Simulation summary

When gaseous AlC3Cl2H9OSi in the saturated vapor over solid Al2(OSiMe3)2Cl4 (molecular crystal, space group P21/c, 2 formula units per primitive cell) is calculated with r²SCAN+rVV10//rev-vdW-DF2 (remark: the same calculation in rev-vdW-DF2 missed its lab check on differences between like compounds; melting and decomposition are ignored), the mole fraction in the saturated vapor at a total pressure of 1 Torr is 1.4e-14.